Simulation summary

Li2CeNdO2Te2 in P4mm
functional: r²SCAN
sizes of spin moments without the 4f moments of Nd (with spin-orbit coupling, Ce): 0.91 μB